{"formula": "rhombohedral CrAl3Mg2S8", "sg": "#166", "xc": "r²SCAN", "mean Cr spin magnetic moment including the spin polarization it induces [μB]": 3}
{"formula": "trigonal RuCoAgF6", "sg": "#163", "xc": "r2SCAN+U", "mean Co spin magnetic moment including the spin polarization it induces [μB]": 3, "mean Ru spin magnetic moment including the spin polarization it induces [μB]": 1}
{"formula": "hexagonal MgY2C", "sg": "#194", "xc": "r²SCAN", "mean Y spin magnetic moment including the spin polarization it induces [μB]": 0.26}
{"formula": "rhombohedral MnCaLi3N3", "sg": "#148", "xc": "r²SCAN", "mean Mn spin magnetic moment including the spin polarization it induces [μB]": 2.11}
{"formula": "monoclinic MnBa2Br6", "sg": "#14", "xc": "r2SCAN+U+rVV10", "mean Mn spin magnetic moment including the spin polarization it induces [μB]": 5}
{"formula": "monoclinic RuCdCsCl6", "sg": "#5", "xc": "r2SCAN+rVV10", "mean Ru spin magnetic moment including the spin polarization it induces [μB]": 1}
{"formula": "RbMnTiCl6", "sg": "C2/c", "xc": "r2SCAN+U+rVV10", "mean Mn spin magnetic moment including the spin polarization it induces [μB]": 5, "mean Ti spin magnetic moment including the spin polarization it induces [μB]": 1}
{"formula": "triclinic IrAg2Cl2F4", "sg": "#2", "xc": "r²SCAN", "mean Ir spin magnetic moment including the spin polarization it induces [μB]": 1}
{"formula": "Rb2KCrH6", "sg": "Fm-3m", "xc": "r²SCAN", "mean Cr spin magnetic moment including the spin polarization it induces [μB]": 3}
{"formula": "orthorhombic MnTi2Si2", "sg": "#71", "xc": "r²SCAN", "mean Mn spin magnetic moment including the spin polarization it induces [μB]": 2.68}
{"formula": "triclinic MnCu6La4S10", "sg": "#2", "xc": "r²SCAN", "mean Mn spin magnetic moment including the spin polarization it induces [μB]": 5}
{"formula": "triclinic MnBi2YO6", "sg": "#1", "xc": "r2SCAN+U", "mean Mn spin magnetic moment including the spin polarization it induces [μB]": 4}
{"formula": "Y2Sc6Zr", "sg": "P6/mmm", "xc": "r²SCAN", "mean Sc spin magnetic moment including the spin polarization it induces [μB]": 0.37}
{"formula": "orthorhombic CoY2C", "sg": "#71", "xc": "r²SCAN", "mean Co spin magnetic moment including the spin polarization it induces [μB]": 1.13}
{"formula": "CrTiV2O6", "sg": "R3", "xc": "r²SCAN", "mean Cr spin magnetic moment including the spin polarization it induces [μB]": 2.83}
{"formula": "CuNiPt2O6", "sg": "Cmmm", "xc": "r2SCAN+U", "mean Cu spin magnetic moment including the spin polarization it induces [μB]": 1}